{"compound": "amorphous multicomponent oxide with In, Ga and Zn cations in a mole ratio of 2:1:1", "system": "Ga atom (neighbours O at 1.88, 1.92, 1.97 and 1.98 Å; H at 1.78 Å; nearest metal Zn at 3.04 Å; 1.78 Å from the defect) at interstitial H (charge -1; as H on metal; nearest metals Ga at 1.8 Å, In at 2.0 Å, Zn at 2.5 Å, In at 3.1 Å and Ga at 3.2 Å)", "method": "DFT-r2SCAN", "remark": "not checked against measurements; a learned potential made the glass; usually not the lowest form at this charge; without the cell's charged background, about 0.2 eV higher per unit of positive charge; with the core hole its sign may differ", "Ga 1s XPS binding energy shift (initial-state approximation) referenced to the mean of all Ga sites in the defect-free film [eV]": 0.18, "initial-state Ga 1s core-level binding energy shift relative to the same atom in the defect-free structure [eV]": 0.08}
{"compound": "Ir(111) surface with a 1/4 ML (2×2) oxygen overlayer in fcc hollow sites", "system": "O atom (in C2F3O2; bonded to C, and to Ir of the surface; one of 2 alike) of reacted CF3COOH (split into C2F3O2 (on Ir) and H (on O)), surface concentration Γ = 0.98 nm⁻²", "method": "r2SCAN ΔSCF on r2SCAN+rVV10 geometries", "remark": "its lab check passed, but had no case like this; other products may be lower", "O 1s XPS peak position on a Fermi-referenced binding-energy scale calibrated with one measured line [eV]": 531.80}